formula & space group & system & method & c-axis resistivity–mean free path product [10⁻¹⁶ Ω m²] \\
\hline
NbWC & P3m1 & on the lattice of TaNbC & PBEsol & 9.766 \\
Nb2MoN3 & P-6m2 & on the lattice of W2MoN3 & PBEsol & 14.28 \\
InCu5 & P-6m2 & - & PBEsol & 10.13 \\
Ni2CaAs2 & I4/mmm & - & PBEsol & 8.893 \\